crystal & symmetry & system & method & remark & result \\
\hline
zinc-blende GeSi & No. 216 & W on the Ge site (WGe) & DD-RSH-CAM & spin-orbit coupling matters here, and is left out; less sure for a partly filled d or f shell & acceptor ionization energy (−/0) 0.78 eV; E$_{CBM}$ - E(−/0) 0.22 eV \\
substitutional N on the O site in amorphous In-Ga-O (In:Ga = 2:1) & - & original O-site coordination: 1 Ga + 2 In at 1.85, 2.07 and 2.11 Å, respectively & DFT-r2SCAN & a learned potential made the glass; not checked against measurements, and a related check on crystals missed; one site in one model; may include the glass's own relaxation & E(−/+) - E$_{VBM}$ 0.84 eV \\